Computed values

tetragonal AgMn₂AlTe₄ (space group No. 121)
functional: r2SCAN+rVV10
bulk elastic modulus: 46 GPa

rhombohedral CuNiO₃ (space group No. 161)
functional: r²SCAN
ΔEf: -0.8 eV/atom

triclinic Sr₃P₂Se₈ (space group No. 1)
functional: r²SCAN
density: 4.01 g/cm^3
cohesion energy: 3.67 eV/atom

trigonal CuRhS₂ (space group No. 156)
functional: r²SCAN
shear modulus of elasticity: 38 GPa
elastic modulus: 103 GPa

orthorhombic MnCo₂B₂ (space group No. 65)
functional: r²SCAN
remark: the magnetic order is undecided
net spin moment: 0.0 μ_B/atom

BNO4 (space group Pbcm), (100) surface
functional: r2SCAN+rVV10
surface energy γ: 0.2 J/m²

tetragonal Sr₂Al₂HfO₇ (space group No. 113), (101)-oriented surface
functional: r²SCAN
surface energy γ: 1.3 J/m²

SrGaO (space group P21/m)
functional: r²SCAN
net spin moment: 0.0 μ_B/atom

monoclinic SrGdMnCrO₆ (space group No. 4)
functional: r2SCAN+U
shear modulus of elasticity: 106 GPa
elastic modulus: 267 GPa

tetragonal Zr₃SiO₈ (space group No. 121)
functional: HSE
calculated electronic band gap: 5.7 eV

rhombohedral Ca₃ScTiO₆ (space group No. 167)
functional: r²SCAN
shear modulus of elasticity: 70 GPa
elastic modulus: 177 GPa

monoclinic CrVTe₄ (space group No. 14)
functional: r2SCAN+rVV10
largest local moment: 2.94 μB
magnetization: 0.38 T
magnitude of the spin polarisation of the Fermi-level density of states: 99 %
lowest energy among non-FM spin configurations, referenced to FM: 14 meV per magnetic atom

SrCaS2 (space group I41/amd)
functional: r²SCAN
net spin moment: 0.0 μ_B/atom

rhombohedral NiCoO₂ (space group No. 166)
functional: HSE
volume per atom: 9 Å³ per atom

orthorhombic GdAlO₂ (space group No. 31)
functional: r²SCAN
remark: the magnetic order is undecided
net spin moment: 0.2 μ_B/atom

tetragonal CuB₂O₄ (space group No. 82), double counting: fixed, bands: r2scan, kelvin: 600
functional: r2SCAN+DMFT at 600 K with no U on the anions and a fixed double counting, paramagnetic
maximum persistent local magnetic moment along one axis in the paramagnetic state (DMFT): 0.60 μB
largest DMFT instantaneous local moment m_inst along the spin quantisation axis: 0.79 μB